Simulation summary

crystal & space group & system & theory & ΔE vs. the undeformed cell [meV per atom] & average in-plane normal stress (+ tensile, − compressive) [GPa] \\
\hline
Sr2ScSbO6 & No. 87 & +0.8% (110) biaxial strain & r2SCAN meta-GGA & 1.772 & 2.681 \\